| compound | system | theory | remark | result |
|---|---|---|---|---|
| NH2/OH/NH-terminated amorphous Si2N2O (1.7, 3.4 and 3.4 groups/nm², respectively) | BCl3 adsorbed, simulation cell cross-section 1.18 nm² | r2SCAN+rVV10 | includes a surface proton's move; one patch of a glass that a learned potential made; the slab has a lower form | change in the cell's dipole moment on adsorption (positive if its positive end points outward) -0.54 e Å; zero-point correction to the adsorption energy 0.09 eV; harmonic entropy of adsorption (250 °C, 1 bar) -187 J/(mol K) |
| clean Co(0001) | bis(dimethylamino)dimethylsilane adsorbed, simulation cell cross-section 0.84 nm² | r2SCAN+rVV10 | crowded by its periodic images | change in the cell's dipole moment on adsorption (positive if its positive end points outward) 1.00 e Å; change in work function on adsorption -2.13 eV; zero-point correction to the adsorption energy 0.05 eV; harmonic entropy of adsorption (250 °C, 1 bar) -234 J/(mol K) |
| OH/NH-covered β-Si3N4(0001), with 6.0 OH nm⁻² and 6.0 NH nm⁻² | tricarbonyl(trimethylenemethane)ruthenium adsorbed, simulation cell cross-section 1.50 nm² | r2SCAN+rVV10 | the slab has a lower form | change in the cell's dipole moment on adsorption (positive if its positive end points outward) 0.48 e Å; zero-point correction to the adsorption energy 0.02 eV; harmonic entropy of adsorption (250 °C, 1 bar) -179 J/(mol K) |
| hydroxylated rutile SnO2(110), with 4.7 terminal OH and 4.7 bridging OH per nm² | (dimethylamino)trimethylsilane adsorbed, simulation cell cross-section 1.29 nm² | r2SCAN+rVV10 | a lower, reacted state exists; sensitive to the slab's thickness | change in the cell's dipole moment on adsorption (positive if its positive end points outward) 0.28 e Å; zero-point correction to the adsorption energy 0.03 eV; harmonic entropy of adsorption (250 °C, 1 bar) -184 J/(mol K) |
| bare C54-TiSi2(001) | butanethiol adsorbed, 1.57 nm² cell | r2SCAN+rVV10 | the slab has a lower form | change in the cell's dipole moment on adsorption (positive if its positive end points outward) 0.54 e Å; change in work function on adsorption -0.63 eV; zero-point correction to the adsorption energy 0.03 eV; harmonic entropy of adsorption (250 °C, 1 bar) -186 J/(mol K) |
| clean W(110) | (dimethylamino)dimethyl(octyl)silane adsorbed, simulation cell cross-section 1.48 nm² | r2SCAN+rVV10 | crowded by its periodic images | change in the cell's dipole moment on adsorption (positive if its positive end points outward) 1.18 e Å; change in work function on adsorption -1.43 eV; zero-point correction to the adsorption energy -0.08 eV; harmonic entropy of adsorption (250 °C, 1 bar) -260 J/(mol K) |
| clean Ru(0001) | TaCl5 adsorbed, simulation cell cross-section 1.01 nm² | r2SCAN+rVV10 | - | change in the cell's dipole moment on adsorption (positive if its positive end points outward) -0.21 e Å; change in work function on adsorption 0.31 eV; zero-point correction to the adsorption energy 0.01 eV; harmonic entropy of adsorption (250 °C, 1 bar) -188 J/(mol K) |
| clean Cu(111) | tris(dimethylamino)silane adsorbed, simulation cell cross-section 0.88 nm² | r2SCAN+rVV10 | - | change in the cell's dipole moment on adsorption (positive if its positive end points outward) 0.97 e Å; change in work function on adsorption -1.97 eV; zero-point correction to the adsorption energy 0.01 eV; harmonic entropy of adsorption (250 °C, 1 bar) -210 J/(mol K) |
| clean amorphous HfO2 | tetrakis(dimethylamido)hafnium adsorbed, simulation cell cross-section 1.19 nm² | r2SCAN+rVV10 | one patch of a glass that a learned potential made; the adsorbed molecule has a nearly broken bond | change in the cell's dipole moment on adsorption (positive if its positive end points outward) 0.72 e Å; zero-point correction to the adsorption energy 0.17 eV; harmonic entropy of adsorption (250 °C, 1 bar) -295 J/(mol K) |
| methylated amorphous SiO2 (a model of SiOCH), with 2.8 Si-CH3 and 1.4 OH per nm² | (dimethylamino)trimethylsilane adsorbed, 1.45 nm² cell | r2SCAN+rVV10 | one patch of a glass that a learned potential made; the slab may have a lower form | change in the cell's dipole moment on adsorption (positive if its positive end points outward) 0.42 e Å; zero-point correction to the adsorption energy 0.05 eV; harmonic entropy of adsorption (250 °C, 1 bar) -193 J/(mol K) |
| clean Pt(111) | RuO4 adsorbed, simulation cell cross-section 1.07 nm² | r2SCAN+rVV10 | a structure isn't fully relaxed | change in the cell's dipole moment on adsorption (positive if its positive end points outward) -0.17 e Å; change in work function on adsorption 0.29 eV; zero-point correction to the adsorption energy -0.01 eV; harmonic entropy of adsorption (250 °C, 1 bar) -159 J/(mol K) |
| O-terminated TiN(111) with 1 ML O on the sites of the next N layer and H on 1/3 of the O atoms | Mo(CO)6 adsorbed, simulation cell cross-section 0.93 nm² | r2SCAN+rVV10 | - | change in the cell's dipole moment on adsorption (positive if its positive end points outward) 0.17 e Å; change in work function on adsorption -0.34 eV; zero-point correction to the adsorption energy 0.02 eV; harmonic entropy of adsorption (250 °C, 1 bar) -171 J/(mol K) |
| amorphous Al2O3 with 7.2 OH per nm², carrying the product of O-H* + RuO4 → O-RuO3(OH)* | H2 adsorbed, simulation cell cross-section 1.11 nm² | r2SCAN+rVV10 | one patch of a glass that a learned potential made; the slab has a lower form | change in the cell's dipole moment on adsorption (positive if its positive end points outward) 0.01 e Å; zero-point correction to the adsorption energy 0.06 eV; harmonic entropy of adsorption (250 °C, 1 bar) -77 J/(mol K) |
| H-terminated 4H-SiC(0001) (one H per surface Si atom) | HfCl4 adsorbed, simulation cell cross-section 0.98 nm² | r2SCAN+rVV10 | on the hexagonally stacked one of this polytype's two terraces | change in the cell's dipole moment on adsorption (positive if its positive end points outward) -0.02 e Å; zero-point correction to the adsorption energy 0.01 eV; harmonic entropy of adsorption (250 °C, 1 bar) -157 J/(mol K) |
| a-Ta2O5 (4.7 OH/nm²) | Hf(NO3)4 adsorbed, simulation cell cross-section 1.27 nm² | r2SCAN+rVV10 | one patch of a glass that a learned potential made; the slab has a lower form | change in the cell's dipole moment on adsorption (positive if its positive end points outward) -0.77 e Å; zero-point correction to the adsorption energy 0.08 eV; harmonic entropy of adsorption (250 °C, 1 bar) -241 J/(mol K) |
| a-MoO3 with 4.1 OH/nm² (Mo native oxide model) | tetrakis(tert-butoxo)hafnium adsorbed, simulation cell cross-section 1.46 nm² | r2SCAN+rVV10 | one patch of a glass that a learned potential made | change in the cell's dipole moment on adsorption (positive if its positive end points outward) 1.16 e Å; zero-point correction to the adsorption energy 0.08 eV; harmonic entropy of adsorption (250 °C, 1 bar) -292 J/(mol K) |